Calculations on the reaction Ru(cymene)(chd·H)* + H2 → RuH(cymene)* + chd·H2 on amorphous HfO2 with 6.7 OH per nm², carrying the product of O-H* + Ru(cymene)(chd) → O-Ru(cymene)(chd·H)* (1.19 nm² cell) with HSE06-D3(BJ)//r2SCAN+rVV10 (remark: not checked against measurements; a lower path may exist; an unconfirmed saddle; one patch of a glass that a learned potential made) yield an activation energy Ea referenced to the adsorbed state of 1.29 eV and a TS energy relative to separated reactants of 1.14 eV.

With r2SCAN+rVV10, we obtain for the reaction OMe* + RuO4 → RuO4(OMe)* (bound by one of its O in the place of that OMe) on SiO₂(101) (α-cristobalite, OCH₃ coverage 4.9 nm⁻²) (slab cell with a surface area of 1.63 nm²) (remark: this method missed its lab check on barriers) an activation energy Ea referenced to the adsorbed state of 1.20 eV and a TS energy relative to separated reactants of 0.69 eV.